According to PBEsol, PtTa5 (space group Cmmm) has a Debye temperature (elastic) of 275.5 K. According to HSE06, WMoSiGe3 (space group Cm) has a Debye temperature (elastic) of 561.0 K. According to PBEsol, TaMoN2 (space group Cmc21) has a Debye temperature (elastic) of 631.4 K. At the PBEsol level, Mo4W3Ta (space group Pmmm) shows a Debye temperature (elastic) of 401.7 K. At the PBEsol level, ZnCd4S4Se (space group R3m) shows a Debye temperature (elastic) of 227.9 K. At the PBEsol level, Fr2Se3 (space group Cmc21) shows a Debye temperature (elastic) of 101.3 K. At the PBEsol level, Be4KAs3 (space group P4/mmm) shows a Debye temperature (elastic) of 372.1 K. According to PBEsol, ZrYP2 (space group P4/mmm) has a Debye temperature (elastic) of 466.3 K.